First-principles data

PBEsol+DMFT run on MnBO3 (space group R-3c, #167) finished: largest long-lived d-shell local moment in the paramagnetic state = 3.898 μ_B, highest instantaneous on-site magnetic moment of the d electrons = 3.973 μ_B
PBEsol+DMFT run on Nb2Pb intermetallic (space group I4/mmm, #139) finished: largest long-lived d-shell local moment in the paramagnetic state = 0.082 μ_B, highest instantaneous on-site magnetic moment of the d electrons = 1.754 μ_B, mass enhancement m*/m = 1.124
PBEsol+DMFT run on VMnFeGa intermetallic (space group F-43m, #216), +1.2% uniaxial deformation along [111] finished: largest long-lived d-shell local moment in the paramagnetic state = 0.709 μ_B, highest instantaneous on-site magnetic moment of the d electrons = 2.049 μ_B, mass enhancement m*/m = 1.631
PBEsol+DMFT run on hafnium vanadium sulfide Hf2VS6 (space group R-3, #148) finished: largest long-lived d-shell local moment in the paramagnetic state = 1.033 μ_B, highest instantaneous on-site magnetic moment of the d electrons = 1.904 μ_B, mass enhancement m*/m = 1.919
PBEsol+DMFT run on manganese tin chloride MnSnCl6 (space group P312, #149), using the MgSnCl6 cell parameters finished: largest long-lived d-shell local moment in the paramagnetic state = 4.816 μ_B, highest instantaneous on-site magnetic moment of the d electrons = 4.836 μ_B
PBEsol+DMFT run on Co5CuAl4 intermetallic (space group P4/mmm, #123), using the Ir5CuAl4 cell parameters finished: largest long-lived d-shell local moment in the paramagnetic state = 0.675 μ_B, highest instantaneous on-site magnetic moment of the d electrons = 1.537 μ_B, mass enhancement m*/m = 2.046
PBEsol+DMFT run on zirconium titanium tungsten carbide ZrTi2WC4 (space group C2/m, #12) finished: largest long-lived d-shell local moment in the paramagnetic state = 0.043 μ_B, highest instantaneous on-site magnetic moment of the d electrons = 1.497 μ_B, mass enhancement m*/m = 1.032
PBEsol+DMFT run on PtPdAuGa intermetallic (space group P4mm, #99) finished: largest long-lived d-shell local moment in the paramagnetic state = 0.018 μ_B, highest instantaneous on-site magnetic moment of the d electrons = 0.692 μ_B, mass enhancement m*/m = 1.008